{"compound": "dissociation of adsorbed Co(CH2CHCH2)(CO)2 into adsorbed Co(CH2CHCH2)(CO) and CO on the Si-terminated CoSi2(111) surface", "method": "harmonic transition-state theory on optB88-vdW//rev-vdW-DF2", "remark": "the same calculation in rev-vdW-DF2 missed its lab check on barriers; no saddle, as the path falls straight to the products", "log10 of the forward rate constant in s⁻¹ (200 °C)": 10.1, "log10 of the forward rate constant in s⁻¹ (300 °C)": 10.6, "log10 of the forward rate constant in s⁻¹ (400 °C)": 11.0, "log10 of the backward rate constant in s⁻¹ (300 °C, per site at unit coverages)": 1.5}
{"compound": "InGaZnO4 quenched into the amorphous state at 270 K ps⁻¹", "system": "In atom (bonded to 5 O; to 4 O without the defect; 2.86 Å from the defect) at interstitial H (charge -1; as a hydroxyl; nearest metals Ga at 2.3 Å, Ga at 2.6 Å, In at 2.9 Å, Ga at 2.9 Å and Zn at 3.0 Å)", "method": "HSE06 on r2SCAN geometries", "remark": "such values missed their lab check, which had only other elements; a learned potential made the glass; metals trap two of the electrons, and in HSE06 such forms are almost never as stable as charge +1; includes a lasting rearrangement of the glass", "quadrupole coupling C_Q of ¹¹⁵In [MHz]": 204}
{"compound": "hexagonal La2O3(0001) hydroxylated to 10.0 OH/nm²", "system": "reaction O-H* + Hf(NEtMe)4 → O-Hf(NEtMe)3* + HNEtMe (first ligand exchange), in-plane supercell area 1.20 nm²", "method": "transition-state theory on HSE06-D3(BJ)//r2SCAN+rVV10", "remark": "r2SCAN+rVV10 missed its lab check on barriers; crowded by its periodic images", "log10 of the rate constant of crossing the barrier in s⁻¹ (from the adsorbed state, 100 °C)": 10.5, "log10 of the rate constant of crossing the barrier in s⁻¹ (from the adsorbed state, 200 °C)": 11.0, "log10 of the rate constant of crossing the barrier in s⁻¹ (from the adsorbed state, 300 °C)": 11.3, "log10 of the rate constant of crossing the barrier in s⁻¹ (from the adsorbed state, 400 °C)": 11.5}
{"compound": "HfZrO4 (hafnium zirconate)", "space_group": "Pc", "system": "pair made of an O-site vacancy and N substituting for O (VO–NO), polar orthorhombic phase, Hf and Zr in alternate (001) planes, charge 0, spin 1/2, on the O site with 1 Hf and 2 Zr at a mean 2.11 Å and the O site with 2 Hf and 2 Zr at a mean 2.19 Å, about C1 symmetry, nucleus: Hf with 5 O at 2.08 to 2.19 Å and 1 N at 2.13 Å, 3.93 Å from the atom with the most spin", "method": "PBEsol on HSE06 geometries", "remark": "the isotropic part lacks core polarization", "isotropic ¹⁷⁷Hf hyperfine coupling a [MHz]": 66.9, "axial ¹⁷⁷Hf hyperfine coupling b (A∥ = a + 2b) [MHz]": 6.96}
{"compound": "substitutional Sb on the Sn site in a freestanding puckered SnSe monolayer", "method": "dielectric-dependent range-separated hybrid r2SCAN", "most stable charge with Fermi level in mid gap [e]": 1, "highest stable charge [e]": 1, "lowest stable charge [e]": -1}
{"compound": "asymmetric 40° grain boundary (8 -5 2)/(1 -3 1) in L10 TiAl", "method": "DFT-PBEsol", "remark": "not checked against measurements; sensitive to the k-points", "grain boundary energy [J/m²]": 1.13}
{"compound": "bare Ru(0001) surface", "system": "reaction triazole → C2H3N3* (with its ring open; triazole = 1,2,4-triazole), at a gas pressure of 10 Pa, in a 1.01 nm² simulation cell", "method": "transition-state theory on rev-vdW-DF2//r2SCAN+rVV10", "remark": "this method missed its lab check on sticking probabilities; with estimated vibrations", "log10 of the net rate per site in s⁻¹, ignoring competing reactions (150 °C)": 4.5, "log10 of the net rate per site in s⁻¹, ignoring competing reactions (250 °C)": 4.4, "log10 of the net rate per site in s⁻¹, ignoring competing reactions (350 °C)": 4.4, "log10 of the net rate per site in s⁻¹, ignoring competing reactions (450 °C)": 4.4}
{"compound": "F + Ge system (two neutral atoms in free space)", "system": "lowest-lying state found, measured from the free-atom dissociation limit", "method": "scalar-relativistic ωB97M-V", "remark": "not checked against measurements", "interaction energy (0.45 Å apart) [eV]": 784.3, "interaction energy (0.5 Å apart) [eV]": 573.2, "interaction energy (0.6 Å apart) [eV]": 325.5, "interaction energy (0.7 Å apart) [eV]": 196.0, "interaction energy (0.8 Å apart) [eV]": 117.9, "interaction energy (0.9 Å apart) [eV]": 67.42}
{"compound": "α-cristobalite SiO2(101) (4.9 single silanols per nm²) with adsorbed NO2", "system": "non-dissociative adsorption, θ = 0.61 nm⁻²", "method": "HSE06-D3//r2SCAN+rVV10", "remark": "the same calculation in r2SCAN+rVV10 missed its lab check", "adsorption energy (negative if bound) [eV]": -0.24}
{"compound": "AlMe2Cl adsorbed on fluorinated monoclinic ZrO2(-111), with 18.0 F per nm²", "system": "non-dissociative adsorption, θ = 0.75 nm⁻²", "method": "r2SCAN+rVV10", "remark": "the surface is metastable, as it has a lower form; at best metastable, as a reacted form is lower in r2SCAN+rVV10; a bond of the surface opens", "deformation energy of the surface [eV]": 1.00, "deformation energy of the adsorbate [eV]": 0.60, "interaction energy of the deformed adsorbate and surface [eV]": -3.05, "nonlocal dispersion term of the adsorption energy [eV]": -0.41}
{"compound": "pristine Cu(111)", "system": "surface Cu atom (bonded to 9 Cu, and to I and Hf of the adsorbate; 0.1 Å above the adsorbate-free surface's top heavy atom; one of 3 alike) beside intact adsorbed HfI4, adsorbate coverage of 1.14 per nm²", "method": "PBEsol ΔSCF on r2SCAN+rVV10 geometries", "remark": "its lab check passed, but had no case like this", "core-level Cu 2p3/2 binding energy (from the Fermi level, calibrated to one measured line) [eV]": 932.71, "core-level Cu 2p3/2 binding-energy shift (relative to the substrate's own line) [eV]": -0.10}
{"compound": "third transition state in the aqueous cleavage of the Ge-N bond of Ge(OH)3-NHGe(OH)3 (a cluster model of the oxidised surface of a nitride of Ge) by water", "system": "3 further explicit waters, in pure water, associative path; at this point: Ge-N breaks", "method": "B3LYP-D4/C-PCM", "Ge-N distance (bond to the leaving group) [Å]": 2.683, "magnitude of the imaginary frequency [cm-1]": 49}
{"compound": "amorphous mixed oxide of indium, gallium and zinc in the atomic proportions 1:3:6", "system": "O atom (bonded to 1 In and 2 Zn; 3.63 Å from the defect) at an O vacancy holding one H (charge +1; as H on metal; the missing O was bonded to 2 In, 1 Ga and 1 Zn; nearest metals In at 1.8 Å, Zn at 2.2 Å, Ga at 2.2 Å, In at 2.5 Å and Zn at 3.4 Å)", "method": "DFT-r2SCAN", "remark": "not checked against measurements; a learned potential made the glass; includes a lasting rearrangement of the glass; without the cell's charged background, about 0.2 eV higher per unit of positive charge; with the core hole its sign may differ", "initial-state O 1s binding-energy shift (relative to its element's mean in the defect-free film) [eV]": -0.50, "initial-state O 1s binding-energy shift (relative to the same atom without the defect) [eV]": -0.06}
{"compound": "Mo (molybdenum)", "space_group": "Im-3m", "system": "C trapped at a vacancy", "method": "RPBE on rescaled r2SCAN geometries", "remark": "not checked against measurements", "log10 of the vacancies per host atom needed to trap half of the C (100 °C)": -20.7, "log10 of the vacancies per host atom needed to trap half of the C (400 °C)": -11.7, "log10 of the vacancies per host atom needed to trap half of the C (800 °C)": -7.5}
{"compound": "isolated Rh adatom on Ir(100)", "method": "r2SCAN+rVV10", "distance to the nearest Ir atom (at its lowest site) [Å]": 2.56, "height above the clean surface's outermost atom (at its lowest site) [Å]": 1.71, "Bader charge (at its lowest site) [e]": 0.07, "magnitude of its Hirshfeld spin moment (at its lowest site) [μB]": 0.00}
{"compound": "OH- and NH-terminated β-Si3N4(0001) (6.0 OH/nm², 6.0 NH/nm²)", "system": "MoCl5 adsorbed on a full inhibitor layer of (dimethylamino)trimethylsilane (bound by SiMe3(NMe2) + H* → SiC3H9* + C2H7N; 2.0 per nm²), at a gas pressure of 10 Pa, in a 1.50 nm² simulation cell", "method": "transition-state theory on rev-vdW-DF2//r2SCAN+rVV10", "remark": "not checked against measurements; the slab has a lower form; with estimated vibrations", "log10 of the equilibrium fractional coverage by the intact molecule, ignoring reactions (400 °C)": -10.8}